reaction of H2O with Si(OH)3(NHSiH3) in water to give SiH3(NH2) and Si(OH)4, un-ionized molecules at 1 M in pure water, without explicit solvation | r2SCAN-D4/SMD//B3LYP-D4 (remark: checked against only a few measurements) | change in Gibbs energy on reaction at 25 °C: -40.4 kJ mol⁻¹
reaction of H2O2 with Si(OH)(GeH3)3 in water to give H2O and Si(OH)(GeH3)2(OGeH3), un-ionized molecules at 1 M in pure water, without explicit solvation | r2SCAN-D4/SMD//B3LYP-D4 (remark: checked against only a few measurements) | change in Gibbs energy on reaction at 25 °C: -434.9 kJ mol⁻¹
the aqueous reaction SiH2F(GeH3) + H2O → SiHF(OH)(GeH3) + H2, undissociated molecules at 1 mol/L in pure water, no explicit solvent | PBE0-D3(BJ)/SMD//B3LYP-D4 (remark: checked against only a few measurements) | change in Gibbs energy on reaction at 25 °C: -74.9 kJ mol⁻¹
the aqueous reaction CH3C(O)OOH + GeHF2(GeH3) → CH3COOH + GeF2(OH)(GeH3), undissociated molecules at 1 mol/L in pure water, no explicit solvent | PBE0-D3(BJ)/SMD//B3LYP-D4 (remark: checked against only a few measurements) | change in Gibbs energy on reaction at 25 °C: -382.1 kJ mol⁻¹